formula; system; method; remark; specific resistance for spin-up electrons [fΩ m²]; specific resistance, ↓ spin channel only [fΩ m²]
L1₂ Al3Sc Σ11 (113)[1-10] symmetric tilt grain boundary with Ti replacing Al; 1.81 solute atoms per nm²; LDA + Landauer transport; "the same calculation in r2SCAN missed its lab check on pure metals' clean boundaries; the functionals differ widely on the added resistance; what a magnetic solute adds depends strongly on the functional; the functionals differ on the solute's moment; may not be converged; its magnetic state is unsure"; 3.61; 3.61
Σ7(321)[-111] symmetric tilt GB of CsCl-type NiAl with Co replacing Al; 1.09 solute atoms per nm²; LDA + Landauer transport; "the same calculation in r2SCAN missed its lab check on pure metals' clean boundaries; what a magnetic solute adds depends strongly on the functional; may not be converged"; 1.39; 1.61